YOs2P2 (space group I4/mmm)
functional: HSE12s
lowest optical phonon frequency at Γ (imaginary shown as negative): 89.94 cm^-1

Zr3RhIn3Ge2 (space group P-62m)
functional: DFT (r2SCAN)
formation energy per atom: -0.5 eV/atom

orthorhombic Ti2VSn (space group Ama2)
functional: hybrid DFT (HSE06)
calculated energy band gap: 0.0 eV

orthorhombic Ba3BrCl5 (space group Amm2)
functional: DFT (r2SCAN)
formation energy per atom: -2.9 eV/atom

orthorhombic ordered Mg0.5Cd0.5Se (space group Pmc2_1)
functional: hybrid DFT (HSE06)
calculated energy band gap: 2.6 eV

rhombohedral SrBi2HfO6 (space group R3)
functional: mBEEF
mean atomic volume: 16 Å3/atom

Al6P5As (space group P-4m2)
functional: RS-DDH
calculated Eg (direct): 2.192 eV

trigonal Sn2Ge3C (space group P3m1), (10-10) in-plane biaxial strain of +2.4%
functional: LAK
calculated energy band gap: 0.0 eV

Ga4BAs5 (space group I-4m2)
functional: DFT-PBEsol
remark: without LO-TO splitting
highest-frequency Γ mode without LO–TO splitting: 566 cm^-1

orthorhombic Al2PAsO8 (space group Cmmm), [001]–[100] shear strain: +3.6%
functional: DFT-PBEsol
remark: without LO-TO splitting
highest-frequency Γ mode without LO–TO splitting: 867 cm^-1

CsLiSnBr4Cl2 (space group C2), -3% biaxial strain in the (001) plane
functional: DD-RSH-CAM
calculated Eg (direct): 5.367 eV

trigonal ordered Sc0.5Ga0.5N (space group P3m1)
functional: DFT (LDA)
mean atomic volume: 12 Å3/atom